Simulation summary

Hf₃O₁₅Zr₅ (#1) by DD-r2SCANH with spin-orbit coupling → offset of the lowest direct gap above the band gap computed with DD-r²SCANH 0.14 eV
C₄GeSi₃ (#31) by DD-RSH-CAM with spin-orbit coupling → theoretical minimum direct energy gap less the fundamental gap with the dielectric-dependent range-separated hybrid DD-RSH-CAM 0.27 eV